Calculated properties

CaPdSi (space group P21/c), (001) surface, ending in Pd over Ca
functional: DFT-r2SCAN
surface energy: 1.2 J m-2

Mo2InBi3O12 (space group C2/c), Sn_In
functional: r2SCAN with HSE06 band edges
remark: further charges may be stable
zero-phonon transition energy for hole capture by the q = 0 defect: 3.18 eV
Franck-Condon shift dFC for capture of a hole by a center of charge 0: 0.88 eV
mean energy of the phonons coupled to hole capture by a centre of charge 0: 72 meV
lower limit on the Huang–Rhys factor for hole capture by a center of charge 0: 12.2
classical NMP hole-capture barrier (initial charge state 0): 1.50 eV
luminescence band maximum for radiative capture of a hole by the defect with charge 0: 2.30 eV